First-principles data

| Crystal | Symmetry | Theory | Mean atomic volume [A^3/atom] |
|---|---|---|---|
| cubic ordered LiBr<sub>0.25</sub>Cl<sub>0.75</sub> | Pm-3m | PET-OMAD-S (machine-learned potential) | 17 |